DFT results

[r2SCAN+rVV10] HfCl4/hydroxylated wz-ZnO(0001) with a bridging OH coverage of 5.6 nm⁻², intact molecule, surface coverage 0.92 nm^-2 (remark: the slab has an unscreened polarization field; a bond of the surface opens): surface preparation energy (distortion to the adsorption geometry) = 3.23 eV, molecular deformation energy on adsorption = 2.44 eV, interaction energy of the deformed adsorbate and surface = -9.49 eV, dispersion component of the adsorption energy from the nonlocal correlation functional = -0.54 eV, zero-point vibrational energy difference upon adsorption = 0.02 eV, highest-frequency harmonic mode of the adsorbate = 386 1/cm
[rev-vdW-DF2 on r2SCAN+rVV10 geometries] one Xe atom on free-standing graphene with a six-atom hole (one ring) whose 6 rim atoms each carry one H (remark: r2SCAN+rVV10 missed its lab check on the few such cases measured): adsorption energy at the physisorption minimum (negative for binding) = -0.179 eV
[scalar-relativistic ωB97M-V] neutral He atom interacting with a neutral Ge atom in vacuum, lowest-energy electronic solution found, head-on encounter, energy as E_CM (remark: not checked against measurements): closest-approach distance at 1 eV = 1.623 angstrom, closest-approach distance at 3 eV = 1.337 angstrom, closest-approach distance at 10 eV = 1.054 angstrom, closest-approach distance at 30 eV = 0.821 angstrom, closest-approach distance at 100 eV = 0.580 angstrom, closest-approach distance at 300 eV = 0.3811 angstrom
[ωB97M-V//PBE0-D3(BJ)] gaseous TaH4: spin multiplicity of the lowest-energy spin state = 2
[a mean-field microkinetic model on rev-vdW-DF2 (worse than guessing on published processes)] thermal ALD of PtSi on Si-terminated PtSi(011) (axes b < a < c) from Pt(CH3)2(cod), then SiH4, then H2, doses: 10 Pa for 2 s then 100 Pa for 10 s then 100 Pa for 10 s, with 5 s purges, cod: 1,5-cyclooctadiene (remark: this model missed its lab check; growth from the precursor alone may be false; the model has no sink for the precursor's carbon, so any that stays limits growth; saturation is unsure, as dense layers rebuild the surface; no growth of PtSi, with solid C favoured; that may be false, as this functional puts deposition too far uphill): net growth per cycle of platinum at a deposition temperature of 200 °C = 0.00 atoms/nm², net growth per cycle of silicon at a deposition temperature of 200 °C = 0.00 atoms/nm²
[rev-vdW-DF2//r2SCAN+rVV10] ZnMe2 adsorbed on hydroxylated anatase TiO2(001), with 4.7 terminal OH per nm², intact molecule, surface coverage 0.78 nm^-2 (remark: not checked against measurements; the real surface's reconstruction is left out): adsorption energy (negative if bound) = -0.40 eV
[HSE06 on r2SCAN geometries] non-crystalline InGaZnO4, O atom (bonded to 1 In, 2 Ga and 1 Zn; 2.72 Å from the defect) at an O vacancy holding one H (charge +1; as H on metal; the missing O was bonded to 2 Ga and 1 Zn; nearest metals Zn at 2.2 Å, Ga at 2.2 Å, Ga at 2.4 Å, Zn at 2.8 Å and Ga at 3.2 Å) (remark: such values missed their lab check; a learned potential made the glass): ¹⁷O quadrupolar coupling constant C_Q = 3.33 MHz
[harmonic transition-state theory on r2SCAN+rVV10//rev-vdW-DF2] surface reaction Ti(CH3CH(CH2)CH3)F3(ads) + H(ads) → TiF3(ads) + CH3CH(CH3)CH3(ads) on aluminum-terminated Al3Ti(110) (remark: the same calculation in rev-vdW-DF2 missed its lab check on barriers; may include the slab's own magnetism): common logarithm of the rate constant of the back reaction in s⁻¹ per site, at 300 °C and unit coverages = 5.7